At the r2SCAN meta-GGA level, one F atom captured by the Ti monovacancy in Ti<sub>2</sub>AlC (space group P6<sub>3</sub>/mmc) (F with 3 Ti neighbors, one Al vacates its site to form the antisite Al_Ti) shows a nearest F–Ti separation of 2.10 Å and a F–vacancy distance (vacancy on the nearest ideal Al site) of 1.07 Å.